Relaxed structures from a DFT study of an ordered monolayer of the amine C10H6F17N (R-NH2 → RNH2*, R = 1H,1H,2H,2H-perfluorodecyl) on bare β-Ga2O3(010)

They can include metastable forms, forms that only their symmetry keeps from distorting, and reference structures, such as a clean host or a free molecule. Many lattices were held, and may come from another functional. Learned potentials proposed many of the starting structures, and made any amorphous part.

A slab (20 C, 34 F, 24 Ga, 12 H, 2 N and 36 O atoms), relaxed in rev-vdW-DF2 with the first 20 atoms held:
128
Lattice="2.8843 11.8541 0 -5.7975 0 0 0 0 42" pbc="T T F"
O -4.342 0.069 1.014
O -4.298 3.641 1.036
O -1.664 3.983 1
O -1.263 7.878 1
O 1.372 8.219 1.035
O 1.416 11.791 1.014
Ga -4.383 1.8 1.404
Ga -0.049 4.481 1.366
Ga -2.877 7.38 1.366
Ga 1.456 10.06 1.404
Ga -1.458 0.983 2.488
Ga -2.792 4.064 2.471
Ga -0.135 7.796 2.471
Ga -1.469 10.877 2.488
O 0.099 5.854 2.574
O -3.025 6.006 2.574
O 0.068 2.008 2.723
O -2.979 2.07 2.684
O 0.053 9.79 2.684
O -2.995 9.852 2.723
O -1.493 0.013 4.147
O -4.226 3.887 4.144
O -1.611 4.066 4.077
O -1.298 7.806 4.115
O -1.42 11.847 4.105
Ga 0.006 4.935 4.221
Ga -2.925 6.949 4.221
O 1.305 7.985 4.168
Ga -4.474 1.909 4.272
Ga 1.549 9.954 4.282
Ga -2.781 4.02 5.594
Ga -1.46 10.85 5.628
Ga -1.466 1 5.723
O -3.036 2.027 5.72
Ga -0.134 7.828 5.663
O 0.104 9.798 5.749
O 0.148 1.887 5.775
O 0.047 5.925 5.764
O -2.949 5.954 5.763
O -3.057 9.932 5.808
O -4.192 3.873 7.141
O -1.515 3.936 7.09
O -1.52 0.039 7.344
O -1.402 7.958 7.256
O 1.315 7.961 7.27
O -1.381 11.775 7.275
Ga -4.485 1.889 7.379
Ga 0.04 4.894 7.356
Ga -2.945 6.884 7.389
Ga 1.546 9.947 7.412
Ga -1.458 10.321 8.401
Ga -2.795 4.067 8.469
Ga -0.13 7.667 8.668
Ga -1.404 1.244 8.784
O 0.141 2.146 8.79
O -2.953 2.258 8.906
O -2.811 5.834 8.922
O 0.171 5.871 8.866
O 0.135 9.635 8.868
O -3.064 9.839 8.945
H -2.006 6.892 10.035
H 1.815 10.959 10.005
N -1.204 0.06 10.428
N -1.288 7.557 10.428
H -4.931 0.359 10.475
H -1.751 8.432 10.694
H 1.364 7.378 10.866
H -2.021 0.038 11.048
H 0.072 2.514 11.091
C 0.033 0.356 11.195
H -0.539 5.827 11.299
C -0.623 6.889 11.572
C 0.803 7.387 11.818
F 0.063 9.673 11.821
C -0.019 1.729 11.865
H -2.716 11.418 11.94
F 2.235 9.244 12.128
F -3.458 1.663 12.206
H -0.96 1.864 12.421
C 0.949 8.779 12.398
H 1.328 6.687 12.486
H -1.24 6.969 12.484
F -4.125 4.169 12.677
C -4.677 1.858 12.845
C -4.61 3.241 13.568
F -4.761 0.885 13.826
F 0.915 11.294 13.786
F -0.086 3.614 13.906
C 0.771 8.899 13.941
F -0.561 8.74 14.235
F -2.557 5.318 14.536
F 1.471 7.88 14.525
F -2.562 2.605 14.603
F -3.151 10.192 14.635
C 1.284 10.239 14.579
C -3.733 3.257 14.867
C -3.41 4.692 15.408
F 1.212 5.382 15.454
F -4.407 2.586 15.846
F -0.544 10.97 15.923
C 0.728 10.488 16.027
F -0.989 0.712 16.07
F -1.076 6.394 16.55
F 0.7 9.295 16.689
C -2.76 4.718 16.837
F -1.727 3.825 16.858
C 1.588 11.498 16.864
F -3.146 7.075 16.965
F -3.055 10.876 17.241
C -2.209 6.129 17.264
F -3.704 4.337 17.746
F -2.979 1.066 17.781
C -2.022 0.166 18.153
F -0.264 1.746 18.521
F 0.203 7.448 18.723
F -1.657 8.629 18.696
C -1.871 6.237 18.79
F 0.254 10.965 18.773
C -1.062 0.854 19.182
F -1.128 5.153 19.163
C -1.062 7.516 19.187
F -3.032 6.25 19.502
F 2.608 11.758 19.764
F -2.477 2.684 19.86
C -1.791 1.622 20.333
F -1.022 7.603 20.534
F -2.647 0.799 20.978
F -0.863 2.065 21.21

A slab (20 C, 34 F, 24 Ga, 12 H, 2 N and 36 O atoms), relaxed in rev-vdW-DF2 with the first 20 atoms held:
128
Lattice="2.8843 11.8541 0 -5.7975 0 0 0 0 42" pbc="T T F"
O -4.342 0.069 1.014
O -4.298 3.641 1.036
O -1.664 3.983 1
O -1.263 7.878 1
O 1.372 8.219 1.035
O 1.416 11.791 1.014
Ga -4.383 1.8 1.404
Ga -0.049 4.481 1.366
Ga -2.877 7.38 1.366
Ga 1.456 10.06 1.404
Ga -1.458 0.983 2.488
Ga -2.792 4.064 2.471
Ga -0.135 7.796 2.471
Ga -1.469 10.877 2.488
O 0.099 5.854 2.574
O -3.025 6.006 2.574
O 0.068 2.008 2.723
O -2.979 2.07 2.684
O 0.053 9.79 2.684
O -2.995 9.852 2.723
O -1.513 0.018 4.123
O -4.201 3.891 4.144
O -1.599 4.072 4.102
O -1.262 7.764 4.113
O -1.442 11.845 4.13
Ga -4.46 1.902 4.217
Ga 0.029 4.934 4.218
Ga -2.889 6.919 4.234
O 1.358 7.972 4.196
Ga 1.539 9.953 4.316
Ga -2.753 4.029 5.627
Ga -1.455 0.957 5.69
O 0.11 1.978 5.696
O -3.013 2.062 5.708
Ga -0.088 7.855 5.671
O 0.088 9.8 5.65
Ga -1.441 10.82 5.685
O -2.903 5.931 5.801
O 0.076 5.906 5.77
O -3.128 10.111 5.886
O -4.148 0.021 7.223
Ga -4.455 1.892 7.158
O -4.122 3.888 7.205
O -1.35 7.936 7.172
O -1.44 3.791 7.277
O 1.381 8.074 7.274
O -1.454 0.316 7.442
Ga 0.076 4.952 7.38
Ga -2.922 6.978 7.378
Ga 1.726 10.087 7.633
Ga -1.201 1.914 8.429
Ga -2.844 4.211 8.631
Ga -0.12 7.841 8.618
O -5.268 2.055 8.824
O 0.205 6.001 8.82
O 0.195 9.764 8.8
Ga -1.282 10.901 8.818
O -2.785 5.975 8.932
O -2.841 10.035 9.028
O -2.567 2.581 9.433
H -3.319 1.135 10.049
H -1.993 7.092 9.988
N -3.684 0.214 10.407
N -1.226 7.69 10.388
H -1.637 8.573 10.713
H -5.366 1.314 10.923
H -0.021 11.572 10.862
H -0.35 5.919 10.983
H 1.34 7.871 11.168
C -4.771 0.514 11.381
C -0.591 6.882 11.454
H -2.528 11.479 11.489
C 0.715 7.475 11.987
F -3.816 3.175 12.071
F -2.102 1.761 12.312
H -1.298 6.707 12.283
F -0.016 9.726 12.417
H 1.287 6.673 12.485
C -4.29 0.928 12.774
C -3.346 2.115 12.817
F -3.022 9.224 12.869
C 0.495 8.567 13.01
H -3.789 0.094 13.291
H -5.18 1.19 13.366
F -1.082 3.765 13.701
C 1.783 8.964 13.784
F -2.896 4.989 14.031
F -0.426 8.163 13.951
F 1.932 11.334 13.986
C -3.134 2.634 14.271
C -2.209 3.887 14.462
F -3.64 7.872 14.516
C 1.661 10.218 14.735
F -4.362 2.961 14.779
F -2.625 1.594 15.009
F 0.393 10.328 15.205
F 0.026 5.591 15.517
F -1.944 9.808 15.472
F -5.268 0.56 15.96
C -1.768 4.083 15.964
F -1.976 6.452 15.977
C -3.163 10.164 15.958
F -0.883 3.091 16.268
C -1.098 5.459 16.29
F -2.871 3.957 16.763
F 2.199 9.207 16.826
C 2.771 11.506 16.755
F -1.363 0.114 17.041
F -0.288 7.96 17.28
F 1.46 6.649 17.669
C -0.691 5.646 17.797
F -3.733 1.46 17.932
F -1.101 10.63 17.874
C 0.179 6.927 18.04
C -2.227 11.369 18.102
F 0.023 4.567 18.226
F -1.83 5.74 18.544
C -4.682 0.885 18.725
F 0.025 1.705 18.783
F -3.011 10.712 19.006
C 0.203 7.416 19.526
F 1.166 8.355 19.66
F -0.982 7.965 19.87
C -4.083 0.792 20.167
F -0.163 11.775 20.197
F 0.477 6.388 20.36
F -3.632 2.017 20.52
F -5.015 0.402 21.059

A slab (20 C, 34 F, 24 Ga, 12 H, 2 N and 36 O atoms), relaxed in rev-vdW-DF2 with the first 20 atoms held:
128
Lattice="2.8843 11.8541 0 -5.7975 0 0 0 0 42" pbc="T T F"
O -4.342 0.069 1.014
O -4.298 3.641 1.036
O -1.664 3.983 1
O -1.263 7.878 1
O 1.372 8.219 1.035
O 1.416 11.791 1.014
Ga -4.383 1.8 1.404
Ga -0.049 4.481 1.366
Ga -2.877 7.38 1.366
Ga 1.456 10.06 1.404
Ga -1.458 0.983 2.488
Ga -2.792 4.064 2.471
Ga -0.135 7.796 2.471
Ga -1.469 10.877 2.488
O 0.099 5.854 2.574
O -3.025 6.006 2.574
O 0.068 2.008 2.723
O -2.979 2.07 2.684
O 0.053 9.79 2.684
O -2.995 9.852 2.723
O -1.509 0.014 4.102
O -1.637 4.056 4.125
O -1.299 7.794 4.083
O -1.431 11.852 4.139
O -4.235 3.88 4.166
Ga -0.008 4.913 4.223
Ga -2.912 6.915 4.226
O 1.321 7.968 4.151
Ga -4.484 1.907 4.279
Ga 1.562 9.954 4.281
Ga -1.46 0.989 5.636
Ga -0.104 7.849 5.593
Ga -2.818 4.027 5.666
O 0.135 9.841 5.711
Ga -1.436 10.855 5.707
O 0.129 1.937 5.803
O -3.035 2.062 5.753
O -2.956 5.93 5.779
O -0.004 5.9 5.771
O -3.067 10.01 5.788
O -1.351 7.946 7.085
O 1.334 8.009 7.138
O -4.311 3.921 7.232
O -1.502 0.174 7.319
O -1.582 3.811 7.333
O -1.352 11.824 7.314
Ga -4.429 1.886 7.395
Ga -0.101 4.967 7.391
Ga -2.909 6.992 7.357
Ga 1.603 10.035 7.426
Ga -1.408 1.793 8.299
Ga -0.066 7.803 8.453
Ga -3.116 4.217 8.71
O -2.992 9.751 8.802
Ga -1.447 10.653 8.773
O 0.226 2.029 8.939
O -3.029 2.261 8.914
O -2.752 6.001 8.856
O 0.071 6.038 8.901
O 0.096 9.619 8.882
H -4.804 0.883 9.986
H 0.835 5.009 10.085
N -4.24 4.338 10.448
N -1.577 11.827 10.407
H -4.668 3.426 10.639
H 2.235 11.33 10.814
H -3.567 0.152 10.874
H -1.585 4.402 10.858
H -2.202 9.217 11.007
H -3.456 6.02 11.385
C -2.608 11.332 11.36
C -3.55 4.947 11.605
F -1.07 2.263 11.772
C -2.136 4.399 11.815
C -2.383 9.901 11.854
H -5.571 0.169 12.211
F -3.255 2.289 12.177
H -3.309 9.56 12.343
F -0.065 10.254 12.341
C -2.071 2.99 12.389
F -0.318 7.672 12.428
H -4.15 4.828 12.521
H -1.578 5.074 12.484
C -1.273 9.805 12.87
C -1.013 8.35 13.398
F -2.218 7.711 13.565
F -1.702 0.563 13.831
C -1.788 2.954 13.922
F -1.545 10.625 13.949
F -0.465 3.275 14.104
F 0.833 6.188 14.281
F -2.553 3.923 14.519
C -2.095 1.596 14.637
F 0.908 9.009 14.642
F -3.444 1.517 14.823
C -0.246 8.277 14.761
C 0.15 6.851 15.264
F -0.994 6.162 15.536
F -1.052 8.826 15.713
F -0.095 1.021 15.799
C -1.376 1.434 16.025
F -3.444 7.061 16.142
F 0.428 11.174 16.243
F 0.875 4.486 16.52
C 1.066 6.872 16.55
F -1.348 2.644 16.652
C -2.079 0.406 16.976
C 0.978 5.544 17.381
F 0.715 7.905 17.364
F -3.192 0.995 17.503
F -2.579 4.806 17.522
F 2.597 10.84 17.657
C 1.725 11.77 18.149
F -0.139 5.599 18.16
C -3.583 5.291 18.299
F -0.445 0.977 18.626
F -0.053 10.325 18.85
F -3.183 6.464 18.873
F -4.439 3.152 18.965
C 0.929 11.139 19.341
C -3.836 4.262 19.45
F 2.222 9.149 19.734
F -2.647 3.911 19.989
F -2.531 0.287 20.064
C 1.806 10.291 20.32
F -4.609 4.798 20.416
F -2.911 11.001 20.718
F 1.065 9.974 21.404

A slab (10 C, 17 F, 24 Ga, 6 H, 1 N and 36 O atoms), relaxed in rev-vdW-DF2 with the first 20 atoms held:
94
Lattice="2.8843 11.8541 0 -5.7975 0 0 0 0 42" pbc="T T F"
O -4.342 0.069 1.014
O -4.298 3.641 1.036
O -1.664 3.983 1
O -1.263 7.878 1
O 1.372 8.219 1.035
O 1.416 11.791 1.014
Ga -4.383 1.8 1.404
Ga -0.049 4.481 1.366
Ga -2.877 7.38 1.366
Ga 1.456 10.06 1.404
Ga -1.458 0.983 2.488
Ga -2.792 4.064 2.471
Ga -0.135 7.796 2.471
Ga -1.469 10.877 2.488
O 0.099 5.854 2.574
O -3.025 6.006 2.574
O 0.068 2.008 2.723
O -2.979 2.07 2.684
O 0.053 9.79 2.684
O -2.995 9.852 2.723
O -1.495 0.012 4.131
O -1.644 4.082 4.098
O -1.315 7.8 4.111
O -1.407 11.837 4.118
O -4.265 3.893 4.167
Ga -0.025 4.949 4.237
Ga -2.942 6.939 4.228
O 1.285 7.974 4.151
Ga 1.546 9.954 4.233
Ga -4.477 1.903 4.288
Ga -2.837 4.024 5.62
Ga -0.155 7.834 5.646
Ga -1.495 1.029 5.689
O -3.051 2.042 5.694
O 0.117 9.791 5.737
O -3.022 9.895 5.713
Ga -1.445 10.88 5.675
O 0.17 1.791 5.815
O -0.006 5.939 5.796
O -2.979 5.971 5.787
O -1.57 3.92 7.111
O -1.635 0 7.249
O -4.307 3.834 7.174
Ga 1.583 9.971 7.221
O 1.277 7.983 7.251
O -1.444 8.061 7.299
Ga -0.031 4.904 7.398
Ga -2.948 6.889 7.434
O -1.428 11.604 7.396
Ga -4.562 1.8 7.481
Ga -2.878 4.042 8.476
Ga -1.625 10.038 8.457
Ga -0.047 7.66 8.653
Ga -1.553 1.072 8.787
O 0.006 1.938 8.848
O -3.057 2.194 8.807
O -2.947 5.806 8.903
O -0.035 5.901 8.927
O -3.344 9.883 8.87
O -0.21 9.361 9.371
H 0.718 10.836 10.112
N 0.956 11.804 10.429
H -2.772 0.37 10.84
H 0.268 1.569 10.779
H -3.056 10.96 11.091
F 0.269 3.872 11.226
C 2.027 11.703 11.472
C -0.115 1.16 11.735
F -2.158 2.406 11.733
F -1.999 5.106 11.869
F -1.502 7.854 12.042
F 0.622 6.32 12.245
H -5.057 0.96 12.399
C -0.951 2.22 12.412
H 1.586 11.296 12.395
C -0.236 3.608 12.465
F -0.84 10.47 12.647
C -1.134 4.82 12.885
C -0.319 6.121 13.209
F 0.812 3.498 13.348
C -1.212 7.415 13.302
F 0.79 8.673 13.648
F -1.293 1.838 13.694
F -2.377 7.119 13.947
C -1.169 9.983 13.888
F -1.852 4.471 13.994
F -2.526 9.872 13.961
C -0.504 8.58 14.078
F 0.311 5.951 14.412
F -4.047 0.416 14.536
C -0.725 11.053 14.942
F 0.624 11.088 15.04
F -0.509 8.297 15.413
F -1.254 10.791 16.151

A slab (10 C, 17 F, 24 Ga, 6 H, 1 N and 36 O atoms), relaxed in rev-vdW-DF2 with the first 20 atoms held:
94
Lattice="2.8843 11.8541 0 -5.7975 0 0 0 0 42" pbc="T T F"
O -4.342 0.069 1.014
O -4.298 3.641 1.036
O -1.664 3.983 1
O -1.263 7.878 1
O 1.372 8.219 1.035
O 1.416 11.791 1.014
Ga -4.383 1.8 1.404
Ga -0.049 4.481 1.366
Ga -2.877 7.38 1.366
Ga 1.456 10.06 1.404
Ga -1.458 0.983 2.488
Ga -2.792 4.064 2.471
Ga -0.135 7.796 2.471
Ga -1.469 10.877 2.488
O 0.099 5.854 2.574
O -3.025 6.006 2.574
O 0.068 2.008 2.723
O -2.979 2.07 2.684
O 0.053 9.79 2.684
O -2.995 9.852 2.723
O -1.494 0.014 4.135
O -1.64 4.08 4.093
O -1.317 7.803 4.108
O 1.285 7.977 4.15
O -1.411 11.835 4.121
O -4.266 3.889 4.168
Ga -0.022 4.949 4.234
Ga -2.944 6.94 4.224
Ga 1.545 9.957 4.236
Ga -4.48 1.899 4.295
Ga -2.831 4.015 5.61
Ga -0.158 7.84 5.643
Ga -1.498 1.021 5.701
O -3.048 2.04 5.687
O 0.116 9.798 5.735
O -3.031 9.9 5.725
Ga -1.45 10.877 5.677
O 0.169 1.784 5.833
O -0.003 5.943 5.789
O -2.982 5.962 5.777
O -1.56 3.919 7.101
O -4.314 3.827 7.178
O 1.27 7.986 7.242
Ga 1.572 9.973 7.235
O -1.628 0.005 7.275
O -1.444 8.057 7.277
Ga -0.027 4.911 7.387
Ga -2.954 6.903 7.409
O -1.423 11.601 7.398
Ga -4.573 1.795 7.503
Ga -2.875 4.07 8.455
Ga -1.616 10.051 8.469
Ga -0.062 7.647 8.643
Ga -1.548 1.092 8.813
O -3.029 2.218 8.768
O 0.064 1.856 8.94
O -2.944 5.831 8.882
O -0.03 5.89 8.926
O -3.337 9.872 8.883
O -0.203 9.342 9.354
H 1.307 10.819 10.128
N 1.106 11.786 10.471
H -4.05 1.658 10.591
H -0.808 11.068 10.939
H -0.952 0.219 11.008
F -4.087 4.001 11.082
C -0.091 11.781 11.371
C -3.676 1.273 11.553
F -1.626 2.516 11.553
F -1.842 5.22 11.636
H -4.547 1.119 12.209
C -2.832 2.327 12.225
F 1.428 6.495 12.23
C -3.546 3.713 12.309
F -1.8 7.748 12.28
H 0.211 11.363 12.343
F 1.996 9.318 12.539
C -2.622 4.918 12.707
F -4.578 3.589 13.201
C -3.418 6.193 13.162
C -2.539 7.471 13.39
F 2.548 11.823 13.355
F -2.499 1.94 13.512
F -1.814 4.543 13.747
C -3.388 8.761 13.721
F -1.35 9.999 13.944
F -4.028 5.898 14.349
F -1.689 7.222 14.432
F 1.304 8.444 14.451
C -2.58 9.835 14.525
C 2.548 11.245 14.588
F 1.275 11.162 15.023
F -5.429 0.181 15.419
F -2.418 9.408 15.806

A slab (10 C, 17 F, 24 Ga, 6 H, 1 N and 36 O atoms), relaxed in rev-vdW-DF2 with the first 20 atoms held:
94
Lattice="2.8843 11.8541 0 -5.7975 0 0 0 0 42" pbc="T T F"
O -4.342 0.069 1.014
O -4.298 3.641 1.036
O -1.664 3.983 1
O -1.263 7.878 1
O 1.372 8.219 1.035
O 1.416 11.791 1.014
Ga -4.383 1.8 1.404
Ga -0.049 4.481 1.366
Ga -2.877 7.38 1.366
Ga 1.456 10.06 1.404
Ga -1.458 0.983 2.488
Ga -2.792 4.064 2.471
Ga -0.135 7.796 2.471
Ga -1.469 10.877 2.488
O 0.099 5.854 2.574
O -3.025 6.006 2.574
O 0.068 2.008 2.723
O -2.979 2.07 2.684
O 0.053 9.79 2.684
O -2.995 9.852 2.723
O -1.493 0.015 4.135
O -1.642 4.081 4.094
O -1.316 7.803 4.109
O -1.41 11.836 4.12
O -4.268 3.889 4.169
Ga -0.024 4.949 4.235
Ga -2.943 6.94 4.225
O 1.286 7.977 4.151
Ga 1.546 9.957 4.235
Ga -4.482 1.899 4.294
Ga -2.834 4.015 5.612
Ga -0.156 7.84 5.644
Ga -1.499 1.021 5.701
O -3.051 2.039 5.69
O 0.116 9.799 5.735
O -3.03 9.901 5.722
Ga -1.45 10.882 5.679
O 0.17 1.78 5.833
O -0.005 5.943 5.79
O -2.983 5.964 5.779
O -1.561 3.917 7.101
O -4.312 3.826 7.176
O 1.265 7.986 7.243
Ga 1.571 9.976 7.228
O -1.629 0.008 7.275
O -1.447 8.06 7.281
Ga -0.028 4.906 7.386
Ga -2.957 6.904 7.412
O -1.423 11.595 7.403
Ga -4.571 1.792 7.502
Ga -2.875 4.069 8.457
Ga -1.618 10.032 8.464
Ga -0.062 7.641 8.649
Ga -1.545 1.096 8.813
O -3.028 2.218 8.775
O 0.064 1.869 8.936
O -2.943 5.829 8.884
O -0.031 5.884 8.924
O -3.343 9.867 8.877
O -0.215 9.328 9.371
H 1.348 10.817 10.109
N 1.134 11.778 10.464
H -4.009 1.639 10.609
H -0.769 11.035 10.935
H -0.924 0.218 10.999
F -4.038 3.97 11.13
C -0.056 11.75 11.37
C -3.649 1.236 11.569
F -1.586 2.455 11.624
F -1.788 5.165 11.676
H -4.527 1.072 12.212
F -1.8 7.703 12.25
C -2.808 2.274 12.27
H 0.256 11.325 12.335
C -3.501 3.67 12.356
F 1.465 6.423 12.371
F 1.98 9.227 12.687
C -2.554 4.856 12.757
F -4.535 3.564 13.248
C -3.327 6.13 13.248
C -2.441 7.412 13.415
F 2.578 11.746 13.384
F -2.505 1.865 13.558
F -1.732 4.454 13.775
C -3.265 8.695 13.823
F -1.228 9.957 13.799
F -1.505 7.163 14.381
F -3.868 5.834 14.468
C -2.387 9.793 14.512
C -3.063 11.197 14.621
F 1.523 8.378 14.68
F 1.525 11.11 15.21
F -5.157 0.158 15.344
F -2.081 9.394 15.775
